Computed values

compound & symmetry & case & theory & result \\
\hline
Co2NiSi6 & P-3m1 & -1.2% biaxial strain in the (11-20) plane & MACE-MPA-0 (machine-learned potential) & energy relative to the unstrained cell 3.988 meV/atom; mean in-plane stress, positive in tension -4.169 GPa \\
NaKNiF4 (sodium potassium nickel fluoride) & No. 107 & -2.4% biaxial strain in the (001) plane & MACE-MPA-0 (machine-learned potential) & energy relative to the unstrained cell 5.136 meV/atom; mean in-plane stress, positive in tension -2.456 GPa \\
CuPt-ordered InGaSb2 & No. 160 & +1.2% uniaxial strain along [0001] & PBE & energy relative to the unstrained cell 1.022 meV/atom; uniaxial stress, positive in tension 0.867 GPa \\
La-Bi compound LaBi2 & No. 64 & +2% biaxial strain in the (010) plane, other dimensions held & PBEsol & energy relative to the unstrained cell 8.953 meV/atom; mean in-plane stress, positive in tension 2.223 GPa \\
SnGe4Si & No. 5 & +5.4% shear strain between [100] and [010] & PET-OMAD-S (machine-learned potential) & energy relative to the unstrained cell 9.103 meV/atom; shear stress 2.494 GPa \\
PHF2 & No. 19 & -2% biaxial strain in the (001) plane & PET-MAD-S 1.6+D3(BJ) (machine-learned potential) & energy relative to the unstrained cell 0.881 meV/atom; mean in-plane stress, positive in tension -0.565 GPa \\
LuLaTe6 (lutetium lanthanum telluride) & - & two-dimensional (2D) nanosheet, +1.2% biaxial strain in its plane & PBE & energy relative to the unstrained cell 4.006 meV/atom; mean in-plane stress, positive in tension 2.043 N/m \\
Pb3Ti2SnO9 (lead titanium tin oxide) & No. 6 & +1.6% uniaxial strain along [010], other dimensions held & PBE & energy relative to the unstrained cell 1.570 meV/atom; uniaxial stress, positive in tension 2.499 GPa \\